the Σ27 (552)[1-10] symmetric tilt grain boundary in fcc Cu
functional: r²SCAN
remark: this method missed its lab check
grain boundary energy per unit area: 0.92 J/m^2
interfacial excess volume per unit area: 0.22 Å

(314) twin boundary in MoSi2 with the C11b structure
functional: PBEsol
remark: not checked against measurements
grain boundary energy per unit area: 2.096 J/m^2

asymmetric 44.4° grain boundary (1 -11 5)/(-1 -1 1) (Σ21) in bcc W
functional: RPBE
remark: not checked against measurements
grain boundary energy per unit area: 2.5 J/m^2

Σ3 (22-1)/(001)[1-10] asymmetric tilt grain boundary of CsCl-structured NiAl
functional: r²SCAN
remark: not checked against measurements
grain boundary energy per unit area: 0.659 J/m^2
interfacial excess volume per unit area: 0.25 Å

the (10-14)[1-210] symmetric tilt grain boundary in AlB2-type TiB2
functional: PBEsol
remark: not checked against measurements
grain boundary energy per unit area: 3.061 J/m^2

the asymmetric 54.0° grain boundary (-2 -11 8)/(-4 -1 2) (Σ63) in fluorite CoSi2
functional: r²SCAN
remark: not checked against measurements; may depend on the cell's size
grain boundary energy per unit area: 1.37 J/m^2

Σ43 (335)[1-10] symmetric tilt grain boundary in diamond-cubic C
functional: PBEsol
remark: not checked against measurements
grain boundary energy per unit area: 2.081 J/m^2

the Σ3 (11-1)/(-1-15)[1-10] asymmetric tilt grain boundary in fcc Rh
functional: r²SCAN
remark: this method missed its lab check
grain boundary energy per unit area: 1.271 J/m^2
interfacial excess volume per unit area: 0.23 Å

Σ3 (110)/(114)[1-10] asymmetric tilt grain boundary in rock-salt TiN
functional: r²SCAN
remark: not checked against measurements
grain boundary energy per unit area: 1.814 J/m^2
interfacial excess volume per unit area: 0.45 Å

(203) symmetric tilt grain boundary with tilt axis [010] in C11b WSi2
functional: RPBE
remark: not checked against measurements; a lower structure may exist
grain boundary energy per unit area: 1.921 J/m^2

Σ11 (332) symmetrical tilt grain boundary with a [1-10] tilt axis in body-centered cubic tantalum
functional: PBEsol
remark: the same calculation in r2SCAN missed its lab check
grain boundary energy per unit area: 1.274 J/m^2

Σ3 [1-10]((7 7 -11)/(-5 -5 13)) asymmetric tilt GB of fcc Ir
functional: PBEsol
remark: the same calculation in r2SCAN missed its lab check
grain boundary energy per unit area: 1.406 J/m^2